{"formula": "Ta8C3N5", "sg": "Pmm2, #25", "case": "ordering with Pmm2 symmetry, 42% of pairs unlike", "xc": "MACE-MPA-0 (machine-learned potential)", "energy relative to the Pmmm order with 58% unlike pairs [meV/atom]": 1.045}